First-principles data

According to r2SCAN+rVV10, the (0001) CF6O2Te surface (R-3) has a surface energy σ of 0.12 J m⁻². At the r²SCAN level, the (130) BaSc2Se3Te surface (Cmcm) shows a surface energy σ of 0.39 J m⁻². At the r²SCAN level, the (001) MnSi6V2 surface (C222) shows a surface energy σ of 1.84 J m⁻². At the r2SCAN+rVV10 level, the (10-17) BiLiSeTe surface (R3m) shows a surface energy σ of 0.39 J m⁻². According to r²SCAN, the (100) B-phase O2V surface has a surface energy σ of 0.82 J m⁻². According to r²SCAN, the (10-13) MoN2 surface (P-6m2) (remark: may be polar) has a surface energy σ of 2.40 J m⁻². At the r²SCAN level, the (110) AcO4V surface (P2_1/c) shows a surface energy σ of 0.55 J m⁻². At the r²SCAN level, the (001) SiZr surface (I4_1/amd) shows a surface energy σ of 2.10 J m⁻². According to r²SCAN, the (212) AlCuLu2 surface (P4/mmm) has a surface energy σ of 1.44 J m⁻². According to r²SCAN, the (100) surface of LuCuSe2 (Pnma) has a surface energy σ of 0.49 J m⁻². At the r²SCAN level, the (112) B4NbTi2 surface (Imm2) shows a surface energy σ of 3.14 J m⁻². According to r²SCAN, the (10-17) Ga2N2Ti3 surface (R-3m) has a surface energy σ of 1.18 J m⁻².